DFT results

Calculations on monoclinic Rh$_{2}$Pt$_{8}$Ag intermetallic (C2/m) with r²SCAN+SOC yield an orbital moment μ$_{L}$ of Rh for spins parallel to [0.33 0 1] of 0.016 Bohr magnetons, an orbital moment μ$_{L}$ of Ag for spins parallel to [0.33 0 1] of -0.005 Bohr magnetons, a Rh orbital moment for magnetization along the b axis of 0.020 Bohr magnetons and an Ag orbital moment for magnetization along the b axis of -0.004 Bohr magnetons.
Calculations on trigonal potassium mercury ruthenium bromide KHgRuBr$_{6}$ (P312) with r²SCAN+SOC yield an orbital moment μ$_{L}$ of Ru for spins parallel to [−0.04 0 1] of 0.020 Bohr magnetons, an orbital moment μ$_{L}$ of Br for spins parallel to [−0.04 0 1] of 0.001 Bohr magnetons, an orbital moment μ$_{L}$ of Ru for spins parallel to [1 0 0.05] of 0.157 Bohr magnetons and an orbital moment μ$_{L}$ of Br for spins parallel to [1 0 0.05] of 0.004 Bohr magnetons.
With r²SCAN+SOC, we obtain for monoclinic TaFe$_{2}$Pt$_{8}$ intermetallic (C2/m) a Ta orbital moment for magnetization along the b axis of -0.021 Bohr magnetons, a Fe orbital moment for magnetization along the b axis of 0.068 Bohr magnetons, an orbital moment μ$_{L}$ of Ta with magnetisation parallel to [101] of 0.000 Bohr magnetons and an orbital moment μ$_{L}$ of Fe with magnetisation parallel to [101] of 0.068 Bohr magnetons.
With r²SCAN+SOC, we obtain for tetragonal ZrFeAl$_{5}$ intermetallic (P4/mmm) an iron orbital moment m$_{orb}$ for S ∥ c of 0.037 Bohr magnetons and a Fe orbital magnetic moment (spin quantization axis along a) of 0.047 Bohr magnetons.
With r²SCAN+SOC, we obtain for tetragonal Fe$_{2}$IrGa intermetallic (P4/mmm) an iron orbital moment m$_{orb}$ for S ∥ c of 0.079 Bohr magnetons, a Fe orbital magnetic moment (spin quantization axis along a) of 0.083 Bohr magnetons and an Ir orbital magnetic moment (spin quantization axis along a) of 0.060 Bohr magnetons.
With r²SCAN+SOC, we obtain for tetragonal lanthanum yttrium iron silicide LaYFe$_{2}$Si$_{2}$ (P4mm) an orbital moment μ$_{L}$ of Fe with magnetisation parallel to [110] of 0.069 Bohr magnetons and an orbital moment μ$_{L}$ of Fe with magnetisation parallel to [1 $\bar{1}$ 0] of 0.055 Bohr magnetons.
With r²SCAN+SOC, we obtain for tetragonal NbMn$_{3}$Rh$_{4}$ intermetallic (P4/mmm) a rhodium orbital moment m$_{orb}$ for S ∥ c of 0.029 Bohr magnetons and a Rh orbital magnetic moment (spin quantization axis along a) of 0.028 Bohr magnetons.
Calculations on trigonal manganese palladium telluride Mn$_{2}$PdTe$_{6}$ (P$\bar{3}$1m) with r²SCAN+SOC yield a palladium orbital moment m$_{orb}$ for S ∥ c of -0.006 Bohr magnetons, a tellurium orbital moment m$_{orb}$ for S ∥ c of 0.026 Bohr magnetons, an orbital moment μ$_{L}$ of Pd with magnetisation parallel to [1 $\bar{1}$ 0] of -0.010 Bohr magnetons and an orbital moment μ$_{L}$ of Te with magnetisation parallel to [1 $\bar{1}$ 0] of 0.020 Bohr magnetons.